Simulation summary

Within r2SCAN+rVV10, Cu_4 cluster on the clean IrO2(110) surface (lowest form found, unreacted with the surface) (remark: this method missed its lab check; the thin slab distorts) is found to have an energy per atom relative to the bulk metal of 0.25 eV, a binding energy per atom against free atoms (positive if bound) of 3.88 eV and an energy to split into adsorbed clusters of 2 and 2 atoms of 0.36 eV.

a 3-atom Pt cluster on bare InP(110) (lowest form found, including any reaction with the surface) was studied in r2SCAN+rVV10 (remark: this method missed its lab check; may include a change of the surface itself; an atom lies within the surface; it reacts with the surface, and a lower structure may well be missing), where its energy per atom relative to the bulk metal equals -0.10 eV and its binding energy per atom against free atoms (positive if bound) equals 6.21 eV.

Within r2SCAN+rVV10, a 3-atom Nb cluster on monolayer WS2 (lowest form found, unreacted with the surface) (remark: this method missed its lab check) is found to have an energy per atom relative to the bulk metal of 3.01 eV and a binding energy per atom against free atoms (positive if bound) of 3.75 eV.

the m-ZrO2(-111)-supported Mo_3 cluster (bare support) (lowest form found, unreacted with the surface) was studied in DFT (PBEsol) (remark: the same calculation in r2SCAN+rVV10 missed its lab check; a much lower form may have been missed; the flat form isn't level), where its energy per atom relative to the bulk metal equals 2.88 eV and its binding energy per atom against free atoms (positive if bound) equals 4.24 eV.

Ta_2/SiO2(101) (α-cristobalite, 2.4 OSiMe3 nm⁻², 2.4 OH nm⁻²) (lowest form found, unreacted with the surface) was studied in r2SCAN+rVV10 (remark: this method missed its lab check; may include a change of the surface itself; an atom lies within the surface; rests on an intact structure that is metastable against reacting with the surface; the flat form isn't level), where its energy per atom relative to the bulk metal equals 5.16 eV and its binding energy per atom against free atoms (positive if bound) equals 3.15 eV.

Co_6 cluster on the clean α-MoO3(010) surface (lowest form found, unreacted with the surface) was studied in r2SCAN+rVV10 (remark: this method missed its lab check; an atom lies within the surface; the flat form isn't level; the reference is hcp Co, though this method puts fcc lower), where its energy per atom relative to the bulk metal equals 1.10 eV.

a 5-atom Ta nanocluster on a bare rutile TiO2(110) support (lowest form found, unreacted with the surface) was studied in DFT (PBEsol) (remark: the same calculation in r2SCAN+rVV10 missed its lab check; rests on an intact structure that is metastable against reacting with the surface; depends on the slab's thickness), where its energy per atom relative to the bulk metal equals 1.48 eV, its binding energy per atom against free atoms (positive if bound) equals 7.45 eV and its energy to split into adsorbed clusters of 3 and 2 atoms equals 2.31 eV.